{"compound": "a free-standing (100) film of 6 cation layers cut from polar orthorhombic (Pca21) ZrO2", "system": "polar axis c, 1×2 cell, bare, doped with 1 Y for Zr and 1 interstitial H per 51 Å² cell, dopants in the second cation layer", "method": "r²SCAN+rVV10", "remark": "not checked against measurements; the doped film is only metastable; includes a move of the H to the surface", "Y substitution energy, bixbyite Y2O3 and H2O in, monoclinic ZrO2 out [eV per Y]": -0.862, "doping-induced change in the vacuum level difference (dopant-side surface minus opposite surface) [eV]": -1.39}
{"compound": "slab model of the orthorhombic Pca21 Hf0.5Zr0.5O2 (010) surface (free-standing, 6 cation layers)", "system": "polar axis c, Hf and Zr in alternate planes, 2×1 cell, bare, doped with 2 Y for Hf and 1 O vacancy per 53 Å² cell, dopants in the second cation layer", "method": "PBEsol on r²SCAN+rVV10 geometries", "remark": "not checked against measurements; includes a move of the O vacancy to the surface", "E_sol (from bixbyite Y2O3, releasing m-HfO2) [eV per Y]": -0.064, "doping-induced change in the vacuum level difference (dopant-side surface minus opposite surface) [eV]": -0.83}